DFT results

Q: What does PW6B95-D3(BJ)//ωB97X-D3(BJ) give for gas-phase protolytic ligand exchange between Ga(CH3)3 and (CH3)3CNH2 forming Ga((CH3)3CNH)(CH3)2 and CH4?
A: The ΔrH(298 K) is -67.8 kJ/mol.

Task: estimate the r2SCAN result for an In atom (with a share of the trapped electrons; neighbours O at 2.17, 2.18, 2.28, 2.31 and 2.44 Å; nearest metal In at 2.78 Å; 4.45 Å from the defect) at interstitial H (charge -1; as a hydroxyl; nearest metals In at 2.5 Å, In at 2.5 Å, In at 2.7 Å, Zn at 2.8 Å and In at 2.9 Å) in amorphous In-Zn oxide (In:Zn = 1:1) (remark: such values missed their lab check, which had only other elements; a learned potential made the glass; it may ionize in a larger cell; metals trap two of the electrons, and in HSE06 such forms are almost never as stable as charge +1).
Answer: ¹¹⁵In NQCC (C_Q) -241 MHz and ηQ 0.70